Compound & Space group & Case & Method & Result \\
\hline
Co2SnTa & Fm-3m, cubic & - & r2SCAN & calculated E_gap 0.00 eV \\
AlO3Rh & P6_3/mmc, hexagonal & - & r2SCAN & mass density 6.04 g/cc; formation energy with respect to competing phases -18 meV atom⁻¹; cohesive energy of the solid 5.63 eV per atom \\
NaNbO5Si & P2_1/c, monoclinic & - & HSE06 & calculated E_gap 5.02 eV \\
CaP2S4Y5 & P-3m1, trigonal & - & r2SCAN & spectral width of the transparent region above the lowest plasmon frequency 0.46 eV; hyperbolic bandwidth 0.13 eV; chroma C* 33; L* value 34; CIELAB a* 22; colour coordinate b* -24 \\
InSiPS & Cmc21 & - & TASK & calculated energy difference ΔE_g between the smallest direct and fundamental band gaps in TASK 0.11 eV \\
CuZnVO4(OH) & P212121 & - & r2SCAN & bulk modulus B 53 GPa \\
ScNi4In & F-43m & - & r2SCAN & formation enthalpy -0.40 eV per atom \\
SSeSi & I-42d, tetragonal & - & r2SCAN & total magnetic moment per atom 0.00 μB per atom \\
sigma-Al4Ta11 & - & - & r2SCAN, intrinsic part, bands filled at 300 K & r2SCAN SHC -433 ħ/e S/cm; collinear spin Hall conductivity from r2SCAN with spins parallel to the spin current 30 ħ/e S/cm \\
NbVO2 & R-3m & - & r2SCAN, with independent particles & imaginary part of the film's refractive index at 193 nm 1.51; refractive index n of the film at 193 nm 1.62; layer thickness d (OD = 3, λ = 193 nm) 71 nm \\
Cd7Cs2Se10Sn & C2/c, monoclinic & - & HSE06 & calculated E_g^dir 1.82 eV \\
Ba4O12Ta3Ti & P4/mmm, tetragonal & (101) facet & r2SCAN & surface energy σ 1.26 J m-2 \\
rhombohedral Al4C3 & R-3m, rhombohedral & - & G₀W₀@r2SCAN, with spin-orbit coupling where it matters, at 300 K & DOS mass of electrons m_de from G0W0 quasiparticle bands 0.90 m₀ \\
Ag2GeHg5S8 & I-4m2, tetragonal & start: r²SCAN, carriers: electrons & G₀W₀@r2SCAN, with spin-orbit coupling where it matters, at 300 K & DOS mass of electrons m_de from G0W0 quasiparticle bands 0.13 m₀ \\
HgS2Ta & P6_3/mmc, hexagonal & - & rev-vdW-DF2 & mass density 8.48 g/cc; formation energy with respect to competing phases 20 meV atom⁻¹; DOS(E_F) 0.62 per eV per atom \\
CaCo2Ni2 & I4/mmm, tetragonal & - & r2SCAN & cell volume per atom 14.7 Å³ per atom \\